Simulation summary

Within r2SCAN meta-GGA, TcSi (space group P213) is found to have a bulk modulus of 242 GPa.

Within r2SCAN meta-GGA, MgP<sub>2</sub> (space group Cmc2<sub>1</sub>) is found to have a density of 2.21 g/cm³, an energy above competing phases of 140 meV/atom and a cohesive energy of 3.24 eV/atom.

TaTi<sub>3</sub>C<sub>4</sub> (space group Pm-3m) was studied in r2SCAN meta-GGA, where its bulk modulus equals 286 GPa.

Al<sub>3</sub>AgO<sub>5</sub> (space group P-62m) was studied in r2SCAN meta-GGA, where its net magnetic moment equals 0.00 μB per atom.

The (100) face of RuFeMn<sub>2</sub> (space group I4/mmm) was studied in r2SCAN meta-GGA, where its surface energy equals 2.26 J/m².

Mg2CrBi (space group Cmcm) was studied in r2SCAN+rVV10, where its largest atomic moment equals 3.20 μB, its magnetisation equals 0.00 T and its size of the spin polarisation at Fermi level equals 0.00 %.

Within HSE06 hybrid DFT, Be<sub>13</sub>Si<sub>2</sub>P<sub>6</sub> (space group I-43m) is found to have a computed least direct gap of 0.96 eV.

Within r2SCAN meta-GGA, SnAlF<sub>7</sub> (space group P3<sub>1</sub>21) is found to have a mass that the first step gives off as F2 of 6.8 %.

Within r2SCAN meta-GGA, FeCoLi<sub>4</sub>S<sub>4</sub> (space group P3m1) (remark: the magnetic order is undecided) is found to have a largest atomic moment of 3.21 μB and a magnetisation of 0.00 T.

TiGaBiS<sub>5</sub> (space group P-1) was studied in r2SCAN+rVV10, where its formation energy equals -0.88 eV per atom.

Within HSE06 hybrid DFT, MoCrN<sub>2</sub> (space group Pmn2<sub>1</sub>) is found to have a computed least direct gap of 0.24 eV.

Within r2SCAN meta-GGA, TiMnN<sub>2</sub> (space group P3m1) is found to have a net magnetic moment of 0.00 μB per atom.